DFT results

1. VZnLi2O4 (space group P-6m2, #187): r²SCAN computed energy band gap 0.0 eV